Ag2Te3 in R-3m, #166 by r2SCAN+rVV10 -> interband ε2 (0.5 eV) 112, interband ε2 (0.75 eV) 74, interband ε2 (1 eV) 46, interband ε2 (1.25 eV) 37, interband ε2 (1.5 eV) 23, interband ε2 (2 eV) 13
Sc4MgGa3 in R-3m, #166 by DFT-r2SCAN -> volume 19.4 Å³/atom
Rb6HBr3F2 in C2/m by r2SCAN+rVV10 shifted to the HSE06 gap -> refractive index at 589 nm (along a) 1.60, refractive index at 589 nm (along b) 1.60, refractive index at 589 nm (perpendicular to the ab plane) 1.62
ordered Ba0.5Sr0.5PdIn in P-3m1, #164 by DFT-r2SCAN -> interband ε2 (0.5 eV) 63, interband ε2 (0.75 eV) 33, interband ε2 (1 eV) 23, interband ε2 (1.25 eV) 21, interband ε2 (1.5 eV) 14, interband ε2 (2 eV) 6.1